## cubic TlNaCs₂F₆ (space group No. 225)
r2SCAN results
average Bader charge of Cs: 0.92 e
average Bader charge of Na: 0.91 e
average Bader charge of Tl: 1.89 e
average Bader charge of F: -0.77 e

## orthorhombic Ga₂Mg₃Ca (space group No. 71)
r2SCAN results
formation enthalpy: -0.28 eV atom⁻¹

## monoclinic Zn₈Au₃Ag₂ (space group No. 12)
r2SCAN results
density of states at the Fermi energy including spin-orbit interaction: 0.23 per eV per atom

## Sr8InGa2 (space group C2/m)
r2SCAN results
ρλ figure of merit along the worst transport axis: 161 ×10⁻¹⁶ Ω m²
spin polarisation of the current: 93 %

## YCuSnS3 (space group Cmcm)
r2SCAN results
V_zz at the Sn nucleus: -4.07 ×10²¹ V/m²
EFG asymmetry parameter η at the Sn site: 0.75

## La3ZnAlSe7 (space group P63)
r2SCAN+rVV10 results
G: 25.6 GPa
Young's modulus: 66.2 GPa
Poisson ratio (ν): 0.29
theoretical density: 5.67 g/cm3
bulk modulus (K): 52.9 GPa
universal elastic anisotropy (A_U): 0.88

## monoclinic RhRa₃O₆ (space group No. 12)
r2SCAN shifted to the HSE06 gap results
refractive index along the b axis at 589 nm: 3.36
589 nm refractive index for polarization 24° off the c-axis: 3.44
RI at 589 nm (vibration direction 57° from a): 4.00

## Mn2Al4Si5O18 (space group Cccm)
r2SCAN+U shifted to the HSE06 gap results
absorption threshold for vertical transitions at α = 1 μm⁻¹: 6.99 eV
theoretical excess of the optical onset over the energy gap: 1.69 eV
absorption threshold for vertical transitions at α = 10 μm⁻¹: 8.01 eV
direct absorption coefficient at 589 nm: 0.00 per μm
ideal solar cell efficiency η (thickness L = 0.5 μm, direct absorption): 0.0 %

## orthorhombic InY₃S (space group No. 63)
r2SCAN+rVV10 results
average Bader charge of Y: 1.36 e
average Bader charge of In: -2.22 e
average Bader charge of S: -1.86 e

## orthorhombic CuPt₂Ta (space group No. 59)
r2SCAN results
Ta-5d N(E_F) per eV per Ta atom: 0.64
Pt-5d N(E_F) per eV per Pt atom: 0.19
Cu-3d N(E_F) per eV per Cu atom: 0.089

## tetragonal AlIr₂TaSr (space group No. 119)
r2SCAN results
electronic DOS at the Fermi energy: 0.67 per eV per atom

## triclinic VCrO₃ (space group No. 2)
r2SCAN+U results
effective mass of electrons: 9.40 m_0

## rhombohedral Zr₄YLa₃O₁₄ (space group No. 166)
HSE06 results
theoretical electronic band gap: 5.29 eV

## orthorhombic Al₃Pd₂La₅ (space group No. 63)
r2SCAN results
first-neighbor distance r(Pd–Al): 2.53 Å
first-neighbor distance r(La–Pd): 2.88 Å
first-neighbor distance r(La–Al): 3.17 Å

## tetragonal SrTe₃ (space group No. 123)
r2SCAN+rVV10 results
formation enthalpy: -0.92 eV atom⁻¹

## triclinic PdVNb (space group No. 2)
r2SCAN results
ρλ figure of merit along the worst transport axis: 13.9 ×10⁻¹⁶ Ω m²